DFT results

crystal  symmetry  functional  remark  energy relative to the Cmmm phase (form 1) [meV/atom]
Mg1 O2 Zn1  No. 166  DFT-PBEsol  doubtful: it includes the strain energy of another functional's geometry  -28.40